First-principles data

| Compound | Space group | System | Theory | Remark | Lattice strain Δd/d_0 of the (001) planes [%] |
|---|---|---|---|---|---|
| ZrTiO4 | I-4m2 | -1% biaxial strain in the (001) plane | GGA-PBEsol | - | 1.406 |
| defect chalcopyrite ZnIn₂Te₄ | - | -0.8% biaxial strain in the (001) plane | GGA-PBE | - | 0.735 |
| tetragonal Zn₃P₂ | - | -0.8% biaxial strain in the (001) plane | GGA-PBE | - | 0.672 |
| HfZrTi₂O₈ | I-4 | +1% biaxial strain in the (001) plane | GGA-PBE | - | -0.767 |
| ε-Ti₂N | P4₂/mnm | -1.6% biaxial strain in the (001) plane | r²SCAN | - | 0.808 |
| Fe7CoPdNi5 | P4mm | -1% biaxial strain in the (001) plane | GGA-PBEsol | - | 1.138 |
| Pb₂FeNbO₆ | P4/mmm | -2.4% biaxial strain in the (001) plane | GGA-PBE | not the ground state | 2.839 |
| Cu₂S | I4₁/amd | +1.5% biaxial strain in the (001) plane | GGA-PBEsol | - | -1.897 |
| Rb₃Na₂Br₅ | I4/mmm | +1.5% biaxial strain in the (001) plane | GGA-PBE | - | -0.521 |
| Ca₂ZnN₂ | I4/mmm | +1.6% biaxial strain in the (001) plane | GGA-PBEsol | - | -0.558 |
| LaMn₂Ge₂ | I4/mmm | -4.5% biaxial strain in the (001) plane | GGA-PBE | - | 6.146 |
| chalcopyrite CdGeAs₂ | - | +1.5% biaxial strain in the (001) plane | r²SCAN | - | -1.788 |
| Mn6InGaC2 | P4/mmm | -1.5% biaxial strain in the (001) plane | GGA-PBE | - | 0.849 |
| GeTiO4 | P-421m | -0.8% biaxial strain in the (001) plane | GGA-PBE | - | 0.555 |
| SnZr₂CGe₂ | I-4m2 | -1.5% biaxial strain in the (001) plane | r²SCAN | - | 2.217 |
| PtAl2 | I4/mmm | -3% biaxial strain in the (001) plane | GGA-PBE | - | 1.783 |
| In₂AsP | P-4m2 | -1.2% biaxial strain in the (001) plane | GGA-PBEsol | - | 1.318 |
| Mn₂PdZn | P4/mmm | +1.2% biaxial strain in the (001) plane | GGA-PBE | not the ground state | -1.669 |
| Fe₁₃Co₃ | P4/mmm | -1.5% biaxial strain in the (001) plane | GGA-PBE | - | 1.808 |
| Fe₅Co₄Ni | P4/mmm | -0.5% biaxial strain in the (001) plane | GGA-PBEsol | - | 0.768 |
| PdPb2 | I4/mcm | +4.5% biaxial strain in the (001) plane | r²SCAN | - | -3.802 |
| ZnSnSb2 | I-42d | +2.4% biaxial strain in the (001) plane | GGA-PBEsol | - | -2.516 |
| SrCaCu2O4 | P4/mmm | +1% biaxial strain in the (001) plane | GGA-PBEsol | doubtful | -0.488 |
| SrCu₂O₃ | Cmmm | -3% biaxial strain in the (001) plane | GGA-PBE | doubtful | 2.400 |
| W₃MoO₁₂ | I4mm | -1% biaxial strain in the (001) plane | GGA-PBEsol | - | 0.972 |
| KLaZr₂O₆ | I-42m | +0.8% biaxial strain in the (001) plane | GGA-PBE | - | -0.515 |
| Mg3Na2P2S | P4/mmm | -1.6% biaxial strain in the (001) plane | GGA-PBEsol | - | 0.644 |
| La₃Sc₃Tl₂C₂ | P-4m2 | -1.5% biaxial strain in the (001) plane | GGA-PBEsol | - | 0.866 |
| TaSF₂ | P4/mmm | -1% biaxial strain in the (001) plane | GGA-PBEsol | - | 0.112 |
| Ni₃Cu₃Sn₂ | Pmm2 | -0.5% biaxial strain in the (001) plane | GGA-PBE | doubtful | 0.653 |
| MnFeCo₃Ni₃ | P4mm | +2.25% biaxial strain in the (001) plane | GGA-PBEsol | - | -2.486 |
| Mn₃Al | I4/mmm | +1% biaxial strain in the (001) plane | GGA-PBEsol | - | -1.688 |